Cd6HgS5Se2 [R3m, rhombohedral], neutral vacancy on the S sublattice (site 5 of 5), 42-atom simulation cell, with respect to the elemental phases; DFT-LDA (remark: doubtful: it includes the strain energy of another functional's geometry); formation energy 3.19 eV
Pt2CuAl [P4/mmm, tetragonal], neutral Al-on-Pt antisite, 32-atom simulation cell, with respect to the elemental phases; r²SCAN; formation energy 0.73 eV
Nb2Ge [I4/mcm], neutral N interstitial, 24-atom cell, Nb-rich; MS-B86bl (remark: doubtful: it includes the strain energy of another functional's geometry); formation energy -0.35 eV
Mn3Cu3Se8 [R-3m, rhombohedral], neutral vacancy on the Cu sublattice (6-fold site), 28-atom simulation cell, with respect to the elemental phases; SevenNet-l3i5 (machine-learned potential); formation energy 0.71 eV
Hf2Ta2Se7Te [Pm, monoclinic], neutral vacancy on the Se sublattice (site 3 of 7), 24-atom simulation cell, with respect to the elemental phases; r2SCAN+D3(BJ); formation energy 2.38 eV
Sr2Pt4NiSi3 [P-4m2], neutral Pt-on-Si antisite (4-fold site), 30-atom cell, from the pure elements; GGA-PBEsol; formation energy 0.82 eV
Sc6Te2Se [C2/m], neutral Sc vacancy (next to 2 Se), 27-atom cell, from the pure elements; WC (remark: doubtful: it includes the strain energy of another functional's geometry); formation energy 0.95 eV
Ba2SrB2O6 [C2/m, monoclinic], neutral Ba self-interstitial, 33-atom simulation cell, with respect to the elemental phases; MACE-MPA-0 (machine-learned potential); formation energy 3.71 eV
WMo2Se6, neutral Se-on-Mo antisite (site 1 of 2) in a sheet, 27-atom simulation cell, with respect to the elemental phases; LAK (remark: doubtful: it includes the strain energy of another functional's geometry); formation energy 6.21 eV
ordered In0.75Ga0.25As [P3m1, trigonal], neutral Ga-on-In antisite (site 2 of 3), 32-atom simulation cell, with respect to the elemental phases; GGA-PBEsol; formation energy -0.16 eV
Ti2Nb3CN4 [P-6m2, hexagonal], neutral vacancy on the Ti sublattice, 40-atom simulation cell, with respect to the elemental phases; r²SCAN; formation energy 3.53 eV
CaScGa [P4/nmm, tetragonal], neutral vacancy on the Ca sublattice, 24-atom simulation cell, with respect to the elemental phases; HSE (remark: doubtful: it includes the strain energy of another functional's geometry); formation energy 2.84 eV
ZnSnSiO5 [Amm2, orthorhombic], neutral vacancy on the Sn sublattice, 48-atom simulation cell, with respect to the elemental phases; r²SCAN (remark: doubtful: it includes the strain energy of another functional's geometry); formation energy 9.39 eV
Ba2Mg4GaSn3 [P-4m2, tetragonal], neutral Ba self-interstitial, 30-atom simulation cell, with respect to the elemental phases; SOGGA11 (remark: doubtful: it includes the strain energy of another functional's geometry); formation energy 2.45 eV
Sc4PS4 [I4/m, tetragonal], neutral vacancy on the Sc sublattice, 36-atom simulation cell, with respect to the elemental phases; PET-OMAD-S (machine-learned potential); formation energy 3.88 eV
TiCo2Pt [P4/mmm, tetragonal], neutral vacancy on the Pt sublattice, 32-atom simulation cell, with respect to the elemental phases; GGA-PBEsol (remark: doubtful: the cells may be in different spin or electronic states, so their differences needn't come from the stated change); formation energy 3.69 eV
ordered Ba0.5Ca0.5Au5 [Pmmm, orthorhombic], neutral vacancy on the Au sublattice (site 2 of 5), 24-atom simulation cell, with respect to the elemental phases; DFT-LDA (remark: doubtful: it includes the strain energy of another functional's geometry); formation energy 1.13 eV
La5In2As [I4/mcm, tetragonal], neutral As-on-In antisite, 32-atom simulation cell, with respect to the elemental phases; r2SCAN+SOC (remark: doubtful: it includes the strain energy of another functional's geometry); formation energy -1.56 eV
Cd5B3O9F [Cm, monoclinic], neutral vacancy on the Cd sublattice (next to 2 F and 4 O), 36-atom simulation cell, with respect to the elemental phases; r2SCAN+D4 (remark: doubtful: it includes the strain energy of another functional's geometry); formation energy 5.67 eV
TaW2CN2 [P3m1, trigonal], neutral vacancy on the W sublattice (next to 6 N), 24-atom simulation cell, with respect to the elemental phases; PET-MAD-S 1.6 (machine-learned potential); formation energy -0.99 eV
ZrPdIn2 [P4/mmm], neutral In interstitial, 32-atom cell, from the pure elements; PET-OMat-S (machine-learned potential); formation energy 4.21 eV
Y8SbAs3Te4 [R-3m, rhombohedral], neutral vacancy on the Y sublattice (next to 3 As and 3 Te), 32-atom simulation cell, with respect to the elemental phases; PET-OMAD-S (machine-learned potential); formation energy 2.65 eV
ordered Hf0.6Ti0.4N [I4/mmm, tetragonal], neutral H in an interstitial position, 50-atom simulation cell, with respect to the elemental phases; MS-PBEl (remark: doubtful: it includes the strain energy of another functional's geometry); formation energy 1.86 eV
Mn2AgAl3 [P4/mmm, tetragonal], neutral vacancy on the Al sublattice (next to 4 Al and 8 Mn), 24-atom simulation cell, with respect to the elemental phases; HSE (remark: doubtful: it includes the strain energy of another functional's geometry); formation energy 1.97 eV
YZr5N6 [C2/m], neutral H interstitial, 36-atom cell, from the pure elements; WC (remark: doubtful: it includes the strain energy of another functional's geometry); formation energy 1.10 eV
Hg2ZnSTe2 [Cm, monoclinic], neutral vacancy on the S sublattice (next to 1 Hg and 3 Zn), 36-atom simulation cell, with respect to the elemental phases; DFT-LDA (remark: doubtful: it includes the strain energy of another functional's geometry); formation energy 2.03 eV
Hf5Cu3 [P4/mmm, tetragonal], neutral N in an interstitial position, hafnium-rich, 32 atoms/cell; PET-OMat-S (machine-learned potential); formation energy -2.53 eV
Pd6InSb [P-6m2, hexagonal], neutral vacancy on the Pd sublattice (site 1 of 2), 24-atom simulation cell, with respect to the elemental phases; OFR2 (remark: doubtful: it includes the strain energy of another functional's geometry); formation energy 1.01 eV
Na2BiInSe4 [P2/m, monoclinic], neutral vacancy on the Na sublattice (site 2 of 2), 32-atom simulation cell, with respect to the elemental phases; SevenNet-0 (machine-learned potential); formation energy 2.04 eV
ordered Zr0.5Ti0.5Zn2 [F-43m, cubic], neutral vacancy on the Zr sublattice, 24-atom simulation cell, with respect to the elemental phases; SevenNet-l3i5 (machine-learned potential); formation energy 2.30 eV
In2Al2PAs3 [P3m1, trigonal], neutral P-on-In antisite (site 2 of 2), 32-atom simulation cell, with respect to the elemental phases; PET-OMat-S (machine-learned potential); formation energy 1.63 eV
Y4AgSeS2 [P2/m], neutral Ag-on-Se antisite, 32-atom cell, from the pure elements; MACE-MPA-0 (machine-learned potential); formation energy 3.32 eV